Computed values

- Rb2ZrO(P2O7) (Pnma), (100) surface: r2SCAN ΔE_ads of hydrogen calculated with this attempt's density functional 2.53 eV
- TiTe5 (Cmcm), (021) surface: r2SCAN+D4 ΔE_ads of hydrogen calculated with this attempt's density functional 0.31 eV